[DFT (r2SCAN)] ZrIrSn (P-62m, #189), (11-21) facet, outermost layer Ir, subsurface Sn and, on the other side, outermost layer 2 Ir, subsurface 2 Zr: average surface formation energy = 1.40 J/m2, half the trace of the mean surface stress tensor (tensile positive) = 2.1 N/m
[DFT (r2SCAN)] Sc4Pd2AuZn (R-3m, #166), (10-11) facet, outermost layer Pd, subsurface Sc and, on the other side, outermost layer Sc, subsurface Zn: average surface formation energy = 1.54 J/m2, half the trace of the mean surface stress tensor (tensile positive) = 0.8 N/m
[DFT (r2SCAN)] HfMn6Sn6 (P6/mmm, #191), (10-10) facet, outermost layer HfMn2Sn2, subsurface 2 Sn and, on the other side, outermost layer 2 Sn, subsurface 4 Mn: average surface formation energy = 0.99 J/m2, half the trace of the mean surface stress tensor (tensile positive) = 0.9 N/m
[DFT (r2SCAN)] La5Ru19P12 (P-62m, #189), (11-20) facet, outermost layer 2 P, subsurface 2 Ru and, on the other side, outermost layer La, subsurface 2 Ru and 2 P: average surface formation energy = 1.92 J/m2, half the trace of the mean surface stress tensor (tensile positive) = 1.4 N/m
[DFT (r2SCAN)] CsNa2Si17 (Fd-3m), (110) surface, ending in 2 Si over Na and 3 Si and, on the other side, ending in 2 Si over 3 Si: average surface formation energy = 0.93 J/m2, half the trace of the mean surface stress tensor (tensile positive) = -0.5 N/m
[DFT (r2SCAN)] CoS2 (Pa-3), (210) surface, ending in S over S and Co and, on the other side, ending in Co over S: average surface formation energy = 0.90 J/m2, half the trace of the mean surface stress tensor (tensile positive) = 1.1 N/m
[DFT (r2SCAN)] La2NiCuGe4 (Amm2, #38), (113) facet, outermost layer Cu, subsurface Ge and, on the other side, outermost layer Ni, subsurface Ge: average surface formation energy = 1.05 J/m2, half the trace of the mean surface stress tensor (tensile positive) = 1.2 N/m
[DFT (r2SCAN)] Sc5Rh4Si10 (P4/mbm, #127), (100) facet, outermost layer Si, subsurface Rh and ScSi2 and, on the other side, outermost layer Sc, subsurface Si: average surface formation energy = 1.70 J/m2, half the trace of the mean surface stress tensor (tensile positive) = 1.3 N/m
[r2SCAN+rVV10] Mg3In2Se6 (R3, #146), (10-14) facet, outermost layer half a layer of Mg, subsurface 2 Se and, on the other side, outermost layer half a layer of Mg, subsurface Se: average surface formation energy = 0.65 J/m2, half the trace of the mean surface stress tensor (tensile positive) = 0.3 N/m
[DFT (r2SCAN)] BaPd5 (P6/mmm), (10-11) surface, ending in BaPd2 over Pd and, on the other side, ending in Pd over Pd and Pd: average surface formation energy = 1.34 J/m2, half the trace of the mean surface stress tensor (tensile positive) = 1.3 N/m
[DFT (r2SCAN)] WRu6Al5 (Cmmm, #65), (001) facet, outermost layer 3 Al, subsurface 3 Ru and, on the other side, outermost layer 3 Ru, subsurface WAl2: average surface formation energy = 2.84 J/m2, half the trace of the mean surface stress tensor (tensile positive) = 0.9 N/m
[DFT (r2SCAN)] Sc2MnRh5B2 (P4/mbm, #127), (100) facet, outermost layer Sc, subsurface Rh and, on the other side, outermost layer B, subsurface Rh: average surface formation energy = 2.31 J/m2, half the trace of the mean surface stress tensor (tensile positive) = 1.1 N/m
[DFT (r2SCAN)] Y2RuIrGa (Imm2, #44), (110) facet, outermost layer Ga, subsurface Y and, on the other side, outermost layer Y, subsurface RuIr: average surface formation energy = 1.50 J/m2, half the trace of the mean surface stress tensor (tensile positive) = 2.4 N/m
[DFT (r2SCAN)] LaZn2GaAl (Imm2, #44), (001) facet, outermost layer half a layer of La, subsurface Ga and, on the other side, outermost layer half a layer of La, subsurface Zn: average surface formation energy = 1.52 J/m2, half the trace of the mean surface stress tensor (tensile positive) = 0.7 N/m
[r2SCAN+rVV10] Cu2CdSnTe2Se2 (Fmm2, #42), (010) facet, outermost layer CdSnSe2, subsurface Cu2Te2 and, on the other side, outermost layer Cu2Te2, subsurface CdSnSe2: average surface formation energy = 0.49 J/m2, half the trace of the mean surface stress tensor (tensile positive) = 0.9 N/m
[DFT (r2SCAN)] Ba11In6O3 (I4/mcm, #140), (001) facet, outermost layer half a layer of Ba, subsurface Ba4O3 and, on the other side, outermost layer half a layer of Ba, subsurface Ba3In6: average surface formation energy = 0.53 J/m2, half the trace of the mean surface stress tensor (tensile positive) = 0.3 N/m
[DFT (r2SCAN)] Ni3O4 (Fd-3m), (311) surface, ending in 3 O over O and, on the other side, ending in Ni over 3 O: average surface formation energy = 1.42 J/m2, half the trace of the mean surface stress tensor (tensile positive) = 1.1 N/m
[DFT (r2SCAN)] chalcopyrite silver aluminum sulfide (I-42d, #122), (101) facet, outermost layer S, subsurface Al and, on the other side, outermost layer Ag, subsurface S: average surface formation energy = 0.54 J/m2, occupied surface-state level above the bulk VBM = 0.20 eV, half the trace of the mean surface stress tensor (tensile positive) = -0.1 N/m
[DFT (r2SCAN)] Ca6Ag16N (Im-3m, #229), (211) facet, outermost layer half a layer of Ag, subsurface Ca2Ag2 and, on the other side, outermost layer half a layer of Ag, subsurface Ag: average surface formation energy = 0.90 J/m2, half the trace of the mean surface stress tensor (tensile positive) = 0.6 N/m
[DFT (r2SCAN)] Cu2InGaSe4 (I-4, #82), (101) facet, outermost layer Cu, subsurface Se and Cu and, on the other side, outermost layer Se, subsurface Ga: average surface formation energy = 0.43 J/m2, half the trace of the mean surface stress tensor (tensile positive) = 0.1 N/m
[DFT (r2SCAN)] YScO3 (Ibca), (101) surface, ending in ScO2 over O and, on the other side, ending in YO2 over O: average surface formation energy = 1.32 J/m2, occupied surface-state level above the bulk VBM = 0.25 eV, energy of the lowest unoccupied surface state below the CBM = 0.63 eV, half the trace of the mean surface stress tensor (tensile positive) = 0.5 N/m
[DFT (r2SCAN)] Ag2InBS4 (I-4, #82), (101) facet, outermost layer Ag, subsurface S and, on the other side, outermost layer S, subsurface B, S and In: average surface formation energy = 0.31 J/m2, half the trace of the mean surface stress tensor (tensile positive) = 0.2 N/m
[DFT (r2SCAN)] FeCoSn2 (P2/m, #10), (001) facet, outermost layer CoSn, subsurface Sn and 2 Fe and, on the other side, outermost layer Sn, subsurface FeCo: average surface formation energy = 1.18 J/m2, half the trace of the mean surface stress tensor (tensile positive) = 0.4 N/m
[DFT (r2SCAN)] ScGa2 (Cmmm, #65), (110) facet, outermost layer Ga, subsurface Sc and, on the other side, outermost layer Ga, subsurface Ga and Sc: average surface formation energy = 1.36 J/m2, half the trace of the mean surface stress tensor (tensile positive) = 1.6 N/m